Computed values

Within TASK, H_i near the Si3N4/GaN interface, both polar faces of GaN (N-face GaN(000-1)/a-Si3N4 interface 2, 1.8 Å inside the Si3N4, first shell of 1 N for defect charge +1 and 1 Si for -1) (remark: one site in one model; its depth differs with its charge; the same calculation in HSE06 missed its lab check) is found to have an E_t − E_v (+1/-1), GaN of 3.00 eV.
Within TASK, H_i near the SiO2/GaN interface, both polar faces of GaN (3.4 Å from interface 2 into the amorphous SiO2 layer, N-polar GaN(000-1) in contact with a-SiO2, +1 charge state bonded to 1 O, -1 charge state bonded to 1 Ga) (remark: one site in one model; includes a wider rearrangement of the stack; the same calculation in HSE06 missed its lab check) is found to have an E_t − E_v (+1/-1), GaN of 2.59 eV.
Within TASK, a near-interface H_i at the GaN(0001)/Al2O3 interface (N-face (000-1) GaN against Al2O3, interface 2, 3.5 Å into the GaN, neighbours 1 N (charge +1) or 3 Ga (charge -1)) (remark: one site in one model; its depth differs with its charge; the same calculation in HSE06 missed its lab check) is found to have an E_t − E_v (+1/-1), GaN of 2.60 eV.
interstitial H near the interface of pseudomorphic Al0.25Ga0.75N on GaN(0001) (0.1 Å into the Al0.25Ga0.75N from interface 2, the N face, (000-1), of GaN against Al0.25Ga0.75N, bonded to 1 Ga + 1 N at charge +1, bonded to 1 Al + 2 Ga at charge -1) was studied in r2SCAN (remark: one site in one model; one charge is only metastable; its depth differs with its charge; the same calculation in HSE06 missed its lab check), where its E_t − E_v (+1/0), GaN equals 2.93 eV.